Calculated properties

With r2SCAN meta-GGA, we obtain for the (111) face of cuprite (Cu2O) (4.8 Å thick film) a surface energy of 0.97 J/m².
Calculations on the (100) surface of WPtNi (Imm2) (5.4 Å film) with DFT-LDA (remark: doubtful: it includes the strain energy of another functional's geometry) yield a surface energy of 2.87 J/m².